Simulation summary

1. m-ZrO₂, Oᵢ–Oᵢ center, charge +1, spin 1/2, about C1 symmetry, nucleus: Zr with 8 O at 2.05 to 2.83 Å, 2.83 Å from the atom with the most spin: PBEsol on HSE06 geometries (remark: the isotropic part lacks core polarization) Zr-91 spin-dipolar hyperfine constant A_dip (A∥ = A_iso + 2A_dip) -3.12 MHz